Computed values

| compound | symmetry | case | method | remark | result |
|---|---|---|---|---|---|
| MgCu9In2 | C2/m | neutral Cu vacancy (site 2 of 3), 36-atom cell, from the pure elements | PBEsol | - | formation energy 1.02 eV |
| AgLaBaS3 | P2_1/m | - | HSE06 | - | shortest distance between two atoms 2.545 Å |
| BaBi2Al2O7 | R32 | - | r²SCAN+SOC | - | computed widest gap near the Fermi level 3.841 eV; computed gap between filled and empty levels 3.841 eV |
| NpOS | P4/nmm | phosphorus incorporated on the sulfur sublattice (P_S), site fraction 1/8 | PBEsol | - | lattice constant a 3.735 Å; lattice constant c 6.606 Å; mean distance from the doped site to its 13 nearest neighbours 3.015 Å; change in volume per atom -0.274 % |
| Pb6SeS5 | P-62m | - | PBEsol | - | shear modulus (Hill average) 25.43 GPa; Young's modulus (Hill average) 66.34 GPa; highest zone-centre vibration of the computed cell 224.8 cm⁻¹; Poisson's ratio (Hill average) 0.304; longitudinal speed of sound in a polycrystal 3.416 km/s; transverse speed of sound in a polycrystal 1.811 km/s |
| Tl2CO3 | C2/m | neutral O interstitial, 36-atom cell | HSE06 | - | computed widest gap near the Fermi level 2.992 eV; computed gap between filled and empty levels 2.992 eV |
| Ni9Ge2As | P4/mmm | neutral germanium-on-nickel antisite (Ge_Ni) (site 4 of 4), 48-atom supercell, referenced to the pure elements | BEEF-vdW | doubtful: it includes the strain energy of another functional's geometry | formation energy 1.66 eV |
| Sb3AsSe8 | Cm | - | r²SCAN+D3(BJ) | - | mean distance from As to its 5 nearest neighbours 2.690 Å; mean distance from Sb to its 5 nearest neighbours 2.814 Å |